{"formula": "YCuZnAl2", "sg": "I4mm", "xc": "PBEsol", "formation energy [eV per atom]": -0.45}